DFT results

DFT (r2SCAN) predicts that BaTiO3 (P63/mmc) has a ΔEf of -3.38 eV per atom. When BaTiO3 (P4mm) is measured, the formation enthalpy is -1659.8 kJ/mol (298 K).